Computed values

Q: What does Boltzmann equation in the hybrid HSE06, with Ga's mass set to 16 give for RuGa2 (space group Fddd) (temperature: 300, grain: 20, mass of: Ga, mass: 16.0)?
A: The average κL at 300 K (HSE06 BTE, one element's mass modified) is 13.56 W/mK, the largest eigenvalue of the κl tensor at 300 K (Peierls–Boltzmann equation, HSE06, mass of one species rescaled) is 17.40 W/mK, the smallest eigenvalue of κ_lat (HSE06, phonon BTE, T = 300 K, one element's mass altered) is 11.47 W/mK, the HSE06 BTE anisotropy factor of κ_lat (max/min over directions) at T = 300 K with the mass of one atomic species changed is 1.52, the isotopically pure κ_lat at 300 K (orientational average, phonon BTE, HSE06, mass substitution on one element) is 14.04 W/mK and the average fractional linewidth Γ/ω at T = 300 K from the HSE06 phonon BTE with a fictitious mass for one atomic species is 1.42 %.